First-principles data

[optB88-vdW//rev-vdW-DF2] AlF3/Pt(111) (remark: the same calculation in rev-vdW-DF2 missed its lab check on binding energies): ΔG_ads (harmonic approximation, 200 °C, 10 Pa) = 0.09 eV, ΔG_ads (harmonic approximation, 300 °C, 10 Pa) = 0.32 eV, ΔG_ads (harmonic approximation, 400 °C, 10 Pa) = 0.54 eV
[rev-vdW-DF2] bare La2O3(0001) in its hexagonal polymorph, ordered monolayer of the amine C10H6F17N (R-NH2 → RNH2*, R = 1H,1H,2H,2H-perfluorodecyl), 2.99 molecules/nm², 2 per cell (remark: not checked against measurements): SAM formation energy per molecule vs the unfunctionalized surface and gas-phase precursor (negative if exothermic) = -1.40 eV, monolayer formation energy per unit area from the uncoated surface and the gas (negative if favourable) = -4.2 eV/nm²
[LAK on r2SCAN geometries] amorphous In-Ga-Zn oxide (In:Ga:Zn = 10:1:1), In atom (bonded to 5 O; 3.75 Å from the defect) at interstitial H (charge -1; as a hydroxyl; nearest metals In at 2.7 Å, In at 2.8 Å, Zn at 2.9 Å, In at 3.2 Å and In at 3.3 Å) (remark: such values missed their lab check, which had only other elements; a learned potential made the glass; it may ionize in a larger cell; metals trap two of the electrons, and in HSE06 such forms are almost never as stable as charge +1): ¹¹⁵In quadrupolar coupling constant C_Q = -194 MHz
[PBEsol ΔSCF on r2SCAN+rVV10 geometries] Ge(100)-(2×1) slab with one OH at the same end of every dimer in a row and one H at the opposite end, surface O atom (bonded to Ge, and to Si of the adsorbate; 0.1 Å above the adsorbate-free surface's top heavy atom) beside the adsorbed product of the step O-H* + SiCl4 → O-SiCl3* + HCl, coverage 0.78 × 10¹⁴ cm⁻² (remark: its lab check passed, but had no case like this; the product may have lower forms): O 1s core-level binding energy (CLBE, from the surface's pre-adsorption vacuum level, aligned to one measured peak) = 536.23 eV
[r2SCAN-D4//ωB97X-D3(BJ)] gas-phase dissociative ionization e⁻ + CrO2Et2 → Cr(O)Et2⁺ (rearranged) + O + 2 e⁻ (remark: not checked against measurements; the double hybrid and the other functionals disagree): thermochemical threshold at 0 K = 12.81 eV
[rev-vdW-DF2] bare (100) surface of ZrN, ordered monolayer of the carboxylic acid C13H26O2 (R-COOH → RCOO* + ½ H2, R = dodecyl), 3.82 molecules/nm², 2 per cell (remark: this kind of calculation missed its lab check): film thickness from the topmost atom of the uncoated substrate to the topmost atom of the monolayer, ignoring hydrogen = 13.3 angstrom
[HSE06 on r2SCAN geometries] melt-quenched amorphous InGaZnO4 (quench rate 3 K/ps), O atom (bonded to 1 In, 1 Ga and 2 Zn; 3.52 Å from the defect) at interstitial H (charge -1; as a hydroxyl; nearest metals Ga at 2.4 Å, Zn at 2.4 Å, In at 2.5 Å, In at 2.8 Å and Ga at 3.3 Å) (remark: such values missed their lab check; a learned potential made the glass; it may ionize in a larger cell; metals trap two of the electrons, and in HSE06 such forms are almost never as stable as charge +1; includes a lasting rearrangement of the glass): ¹⁷O QCC (C_Q) = -3.10 MHz
[DFT (r2SCAN)] TiC (space group #225), (211) surface, 15.9 Å slab, relaxed in a 1×1 cell, cleaved through a shared atomic plane, C-terminated face (opposite face Ti-terminated), Ti atom 0.73 Å below the topmost atom (remark: may depend on the slab's thickness; r2SCAN probably overstates the clean faces' magnetism; the clean faces are a reconstruction, which may need heat to form): atomic displacement along the outward surface normal from the bulk-truncated position = -0.16 angstrom, in-plane displacement from the bulk position = 0.11 angstrom, Bader charge = 1.65 e, d_min(Ti-C) = 2.031 angstrom, magnetic moment on the atom = 0.00 μ_B
[r2SCAN+rVV10] TiN(111) terminated by a full NH layer at the next N lattice sites, reaction N-H* + TiF4 → N-TiF3* + HF (first ligand exchange), cell cross-section 0.93 nm² parallel to the surface: bond distance of the new Ti-N bond in the product state = 1.81 angstrom
[HISS] O vacancy with added S near the interface of monoclinic HfO2(001) on amorphous SiO2, 0.2 Å from interface 1 in m-HfO2 (remark: one site in one model; a metastable level in HSE06; the defect moves or rebonds away from this site; includes a wider rearrangement of the stack; the same calculation in HSE06 missed its lab check): (+2/+1) charge transition level above the VBM of monoclinic HfO2 = 3.54 eV, (+1/0) charge transition level above the VBM of monoclinic HfO2 = 2.56 eV
[DD-r2SCAN] AlAs, point defect Se_As, most stable geometry for each charge state (remark: not checked against measurements): relaxation volume in charge state +1 with the Fermi level at the valence band maximum = 0.8 Å3, relaxation volume in charge state +1 with the Fermi level at the conduction band minimum = -2.1 Å3, change in formation energy per unit tensile biaxial strain in the (001) plane for charge state +1 with the Fermi level at the valence band maximum = -4 meV/%, dE_f/dε (uniaxial stress ∥ [110], tensile ε > 0, q = +1, EF = E_VBM) = -2 meV/%
[r2SCAN+rVV10] Janus monolayer Sn2SeTe of SnS type with Sn–Se in the top sublayer and Sn–Te in the bottom sublayer, in a form that is relaxed from a start with the two planes slid opposite ways, and the metals close together between the chalcogens, on the polar form's lattice (remark: not checked against measurements): energy relative to the polar phase = 100.07 meV per 4-atom cell